Within r²SCAN ΔSCF, Al on C's site in 4H-SiC [P63mc] (4H polytype, charge -1, on the C site with 4 Si at 1.89 Å, atom: Si with 3 C at 1.89 Å and 1 Al at 2.18 Å, 2.2 Å from the defect) (remark: such values missed their lab check; metastable, as the same atoms form a lower defect; the frozen core may make Si's shifts 10 to 20% too large) is found to have a Si 2p core-level shift relative to the same site in the perfect crystal of -1.76 eV, a Si 2p XPS chemical shift vs. the mean of all silicon sites in the defect-free crystal of -1.75 eV, a Si 2p BE shift due to initial-state effects, relative to the same lattice site in the pristine bulk of -1.51 eV and a final-state term of the Si 2p CLS (referenced to the equivalent site in the defect-free bulk) of -0.25 eV.
Within HSE06 ΔSCF, a Si atom (bonded to 4 C at 1.84 to 1.93 Å; 2.1 Å from the defect's centre; 1.1 Å into the 4H-SiC from the interface) at interstitial H (charge -1; 1.7 Å into the 4H-SiC from the interface) in a stack of SiO2 on (1-100) 4H-SiC (remark: atoms' shifts narrowly missed their lab check; one small model of the interface; the frozen core made Si's shifts 12% too large in test molecules) is found to have a change in the same atom's Si 2p binding energy on introducing the defect of -0.56 eV.
Within PBEsol ΔSCF on HSE06 geometries, a Si atom (bonded to 1 O at 1.64 Å, 2 Si at 2.33 to 2.35 Å and 1 Ge at 2.39 Å; bonded to the added O; 1.0 Å into the Si0.75Ge0.25 from the interface) at a Si dangling bond (backed by two Si and one Ge, a model of the Pb1 centre) with added OH (charge 0; 0.2 Å into the amorphous SiO2 from the interface) in a stack of SiO2/Si0.75Ge0.25(001) system with the in-plane lattice parameter fixed to that of Si (remark: atoms' shifts narrowly missed their lab check; one small model of the interface; the alloy is an ordered stand-in; the frozen core made Si's shifts 12% too large in test molecules) is found to have a change in the same atom's Si 2p binding energy on introducing the defect of 0.63 eV, an initial-state Si 2p binding energy shift relative to the same atom in the defect-free structure of 0.54 eV and a Si 2p chemical shift due to final-state effects, relative to the same atom in the defect-free system of 0.09 eV.
Within HSE06 ΔSCF, a Si atom (bonded to 3 N at 1.65 to 1.67 Å; 2.2 Å from the defect's centre; 2.7 Å into the amorphous Si3N4 from the interface) at an N vacancy (charge +1; 2.2 Å into the amorphous Si3N4 from the interface) in a stack of Si3N4/Si(111) stack (remark: atoms' shifts narrowly missed their lab check; one small model of the interface; the frozen core made Si's shifts 12% too large in test molecules; includes this model's interface dipole) is found to have a Si 2p binding energy minus its mean over interior atoms of the silicon without the defect of 3.56 eV.
Within PBEsol ΔSCF on HSE06 geometries, a Si atom (bonded to 4 O at 1.58 to 1.79 Å; 5.2 Å from the defect's centre; 4.5 Å into the amorphous SiO2 from the interface) at an O vacancy with added 2 H (charge +4; 0.2 Å into the amorphous SiO2 from the interface) in a stack of amorphous SiO2 on amorphous InGaZnO4 (model 2) (remark: atoms' shifts narrowly missed their lab check; one small model of the interface; atoms move off their sites; the passivant doesn't stay bonded at the defect; the frozen core made Si's shifts 12% too large in test molecules) is found to have a ΔEB(Si 2p) referenced to the average line position inside the a-SiO2 layer without the defect of 2.12 eV, a Si 2p initial-state shift with respect to the average binding energy in the interior of the amorphous SiO2 without the defect of 2.33 eV and a Si 2p final-state shift, referenced to the mean peak position in the interior of the pristine amorphous SiO2 of -0.21 eV.
A Si atom (bonded to 2 O at 1.68 to 1.69 Å, 1 N at 1.71 Å and 1 Si at 2.36 Å; 1.4 Å from the defect's centre; 0.3 Å into the amorphous SiO2 from the interface) at an O vacancy (charge -2; 0.4 Å into the amorphous SiO2 from the interface) in a stack of SiO2/Si3N4 interface was studied in r²SCAN ΔSCF on HSE06 geometries (remark: atoms' shifts narrowly missed their lab check; one small model of the interface; the carrier is trapped on other atoms nearby; the frozen core made Si's shifts 12% too large in test molecules), where its change in the same atom's Si 2p binding energy on introducing the defect equals -2.61 eV.
Within HSE06 ΔSCF, a Si atom (bonded to 1 H at 1.69 Å and 4 Si at 2.34 to 2.49 Å; bonded to the added H; 7.8 Å into the Si from the other interface) at interstitial H (charge -1; 8.9 Å into the Si from the interface) in a stack of model 3 of the SiO2/Si(001) interface (remark: atoms' shifts narrowly missed their lab check; one small model of the interface; the frozen core made Si's shifts 12% too large in test molecules) is found to have a change in the same atom's Si 2p binding energy on introducing the defect of -0.45 eV.
Within LAK ΔSCF on r²SCAN geometries, a Si atom (bonded to 3 O at 1.65 to 1.71 Å and 1 C at 1.84 Å; bonded to the added C; 3.0 Å into the amorphous SiO2 from the electrode's outer plane) at C on O's site (1.4 Å outside the electrode's outer plane) in a stack of Mo(110)/a-SiO2/Mo(110) MIM structure with 1.8 added oxygen atoms per nm² (remark: atoms' shifts narrowly missed their lab check; one small model of the interface; the stack has a lower, rebuilt form; the shift's zero is unsure by a few tenths of an eV; the frozen core made Si's shifts 12% too large in test molecules) is found to have a Si 2p BE shift (reference: mean peak position in defect-free amorphous SiO2, 3–5.5 Å from the metal) of -1.74 eV.
Within HSE06 ΔSCF, a Si atom (bonded to 4 Si at 2.36 to 2.38 Å; 5.6 Å from the defect's centre; 1.7 Å into the Si from the Si/SiO2 interface at the channel's upper face) at interstitial H (charge 0; spin moment 1 μB; 1.4 Å into the amorphous SiO2 from the Si/SiO2 interface at the channel's upper face) in a stack of HfO2 on Si(001) with an interfacial SiO2 layer (remark: atoms' shifts narrowly missed their lab check; one small model of the interface; the mean of any spin-split line; the frozen core made Si's shifts 12% too large in test molecules) is found to have a change in the same atom's Si 2p binding energy on introducing the defect of 0.00 eV.
Within HSE06 ΔSCF, a Si atom (bonded to 4 O at 1.57 to 1.65 Å; 3.5 Å from the defect's centre; 0.9 Å into the amorphous SiO2 from the interface) at an O vacancy with 2 Al in place of Hf and Zr beside it (charge 0; 1.1 Å into the orthorhombic Hf0.5Zr0.5O2 from the interface) in a stack of orthorhombic Hf0.5Zr0.5O2(100) on amorphous SiO2 (remark: atoms' shifts narrowly missed their lab check; one small model of the interface; the alloy is an ordered stand-in; the frozen core made Si's shifts 12% too large in test molecules) is found to have a ΔEB(Si 2p) referenced to the average line position inside the a-SiO2 layer without the defect of 0.19 eV.
Mg on Ga's site next to Si on Ga's site in zinc-blende GaP [F-43m] (charge 0, atom: Si with 4 P at 2.24 to 2.29 Å, part of the defect) was studied in HSE06 ΔSCF on r²SCAN geometries (remark: such values missed their lab check; one k-point can split like atoms by about 0.3 eV; the frozen core may make Si's shifts 10 to 20% too large), where its ΔEB(Si 2p) relative to Si_Ga (q = +1) equals -0.34 eV.
Within PBEsol ΔSCF on HSE06 geometries, an added Si atom (bonded to 3 N at 1.88 to 1.93 Å; 0.6 Å into the GaN from the interface at the Ga face (0001) of GaN) at a Ga dangling bond (backed by three N) with Si in place of the Ga (charge 0; 0.6 Å into the GaN from the interface at the Ga face (0001) of GaN) in a stack of slab of GaN with SiO2-covered polar faces (remark: atoms' shifts narrowly missed their lab check; one small model of the interface; the frozen core made Si's shifts 12% too large in test molecules; includes this model's interface dipole) is found to have a ΔEB(Si 2p) referenced to the average line position inside the a-SiO2 layer without the defect of -2.25 eV, a Si 2p initial-state shift with respect to the average binding energy in the interior of the amorphous SiO2 without the defect of -0.61 eV and a Si 2p final-state shift, referenced to the mean peak position in the interior of the pristine amorphous SiO2 of -1.64 eV.
A Si atom (bonded to 1 O at 1.66 Å, 1 Ge at 2.32 Å and 2 Si at 2.32 to 2.61 Å; 1.4 Å from the defect's centre; 0.9 Å into the Si0.5Ge0.5 from the interface) at an O vacancy (charge 0; 0.4 Å into the Si0.5Ge0.5 from the interface) in a stack of SiO2/Si0.5Ge0.5(001) system with the in-plane lattice parameter fixed to that of Si was studied in PBEsol ΔSCF on HSE06 geometries (remark: atoms' shifts narrowly missed their lab check; one small model of the interface; the alloy is an ordered stand-in; the frozen core made Si's shifts 12% too large in test molecules), where its Si 2p XPS chemical shift relative to the average binding energy inside defect-free Si0.5Ge0.5 equals 0.77 eV, its ΔE_init(Si 2p) relative to the mean binding energy inside defect-free Si0.5Ge0.5 equals 0.55 eV and its total Si 2p BE shift minus its initial-state part (ref. mean line inside defect-free Si0.5Ge0.5) equals 0.22 eV.
Within r²SCAN ΔSCF on HSE06 geometries, a Si atom (bonded to 1 O at 1.61 Å, 1 Br at 2.23 Å and 2 Ge at 2.36 to 2.37 Å; bonded to the added Br; 0.4 Å into the Si0.75Ge0.25 from the Si0.75Ge0.25/SiO2 interface at the channel's lower face) at a Si dangling bond (backed by two Ge and one O) with added Br (charge 0; 0.6 Å into the amorphous SiO2 from the Si0.75Ge0.25/SiO2 interface at the channel's lower face) in a stack of HfO2/SiO2/Si0.75Ge0.25(001) (channel strained to Si) (remark: atoms' shifts narrowly missed their lab check; one small model of the interface; the alloy is an ordered stand-in; the frozen core made Si's shifts 12% too large in test molecules) is found to have a Si 2p XPS chemical shift relative to the average binding energy inside defect-free Si0.75Ge0.25 of 1.73 eV.
A Si atom (bonded to 2 N at 1.84 to 1.85 Å and 2 Si at 2.35 to 2.54 Å; 1.5 Å from the defect's centre; 1.4 Å into the amorphous Si4O5N2 from the interface) at an N vacancy (charge +1; 1.6 Å into the amorphous Si4O5N2 from the interface) in a stack of Si4O5N2/Si(001) stack was studied in r²SCAN ΔSCF on HSE06 geometries (remark: atoms' shifts narrowly missed their lab check; one small model of the interface; the frozen core made Si's shifts 12% too large in test molecules), where its change in the same atom's Si 2p binding energy on introducing the defect equals -0.02 eV.
Within r²SCAN ΔSCF on HSE06 geometries, a Si atom (bonded to 4 O at 1.60 to 1.64 Å; 3.1 Å from the defect's centre; 4.9 Å into the amorphous SiO2 from the interface) at an O vacancy (charge +2; 3.1 Å into the amorphous SiO2 from the interface) in a stack of amorphous SiO2 capped with amorphous Al2O3 (remark: atoms' shifts narrowly missed their lab check; one small model of the interface; atoms move off their sites; the frozen core made Si's shifts 12% too large in test molecules; not converged with the cell's size) is found to have a ΔEB(Si 2p) referenced to the average line position inside the a-SiO2 layer without the defect of 1.01 eV.
Within HSE06 ΔSCF, a Si atom (bonded to 1 H at 1.72 Å and 4 Si at 2.33 to 2.53 Å; bonded to the added H; 7.4 Å into the Si from the Si/SiO2 interface at the channel's upper face) at interstitial H (charge -1; 7.4 Å into the Si from the Si/SiO2 interface at the channel's lower face) in a stack of ZrO2/SiO2 on Si(001) (remark: atoms' shifts narrowly missed their lab check; one small model of the interface; the frozen core made Si's shifts 12% too large in test molecules) is found to have a Si 2p binding energy minus its mean over interior atoms of the silicon without the defect of -0.44 eV.
Within PBEsol ΔSCF on HSE06 geometries, a Si atom (bonded to 2 O at 1.58 to 1.66 Å and 2 N at 1.72 to 1.87 Å; 2.5 Å from the defect's centre; 1.4 Å into the amorphous Si2N2O from the interface) at a Si dangling bond (backed by two N and one O) (charge +1; 3.6 Å into the amorphous Si2N2O from the interface) in a stack of Si2N2O/Si(001) stack (remark: atoms' shifts narrowly missed their lab check; one small model of the interface; the frozen core made Si's shifts 12% too large in test molecules; includes this model's interface dipole) is found to have a Si 2p binding energy minus its mean over interior atoms of the silicon without the defect of 3.94 eV, an initial-state component of the Si 2p binding-energy shift, referenced to the average peak position inside the pristine silicon of 2.60 eV and a Si 2p BE shift due to core-hole screening, relative to the mean line inside the Si in the absence of the defect of 1.34 eV.
A Si atom (bonded to 3 O at 1.60 to 1.64 Å and 1 N at 1.85 Å; bonded to the added N; 1.3 Å into the amorphous SiO2 from the interface) at an O vacancy with added N (charge +3; 0.6 Å into the amorphous SiO2 from the interface) in a stack of monoclinic HfO2(001) on amorphous SiO2 was studied in HSE06 ΔSCF (remark: atoms' shifts narrowly missed their lab check; one small model of the interface; includes a wider rearrangement of the stack; atoms move off their sites; the atoms were relaxed in a higher electronic state; the frozen core made Si's shifts 12% too large in test molecules), where its ΔEB(Si 2p) referenced to the average line position inside the a-SiO2 layer without the defect equals 0.78 eV.
Within HSE06 ΔSCF, a Si atom (bonded to 1 O at 1.65 Å and 3 Si at 2.37 to 2.49 Å; 1.3 Å from the defect's centre; 0.4 Å into the Si from the Si/SiO2 interface at the channel's upper face) at an O vacancy (charge 0; 0.1 Å into the amorphous SiO2 from the Si/SiO2 interface at the channel's upper face) in a stack of Hf0.5Zr0.5O2/SiO2 on Si(001) (remark: atoms' shifts narrowly missed their lab check; one small model of the interface; the frozen core made Si's shifts 12% too large in test molecules) is found to have a change in the same atom's Si 2p binding energy on introducing the defect of -0.60 eV.